Calculated properties

Crystal; Symmetry; Theory; Result
Ca2Ni2GeSi; P4mm; r²SCAN; "permittivity at 633 nm (ε1) 1.4; permittivity at 633 nm (ε2) 15"
francium technetium fluoride (Fr2TcF6); Fm-3m; r²SCAN; "energy above hull 6 meV/atom; density 5.47 g/cm³; formation energy with spin-orbit coupling -2.838 eV/atom"